Simulation summary

Tl at the Σ9 (221)[1-10] symmetric tilt grain boundary in fcc Au, substituting for Au 0.6 Å from the boundary plane, one solute atom per 0.77 nm²
functional: DFT (r2SCAN)
remark: this method missed its lab check
impurity segregation energy with respect to the substitutional position in bulk Au (negative = attractive): -0.29 eV